compound, space group, case, functional, migration energy for three-dimensional diffusion [eV]
Pb4Zr3TiO12, I4mm, "Pb migration by the vacancy mechanism, charge: 2, path: the easiest that leads in all three directions", r2SCAN on a learned potential's paths, 3.60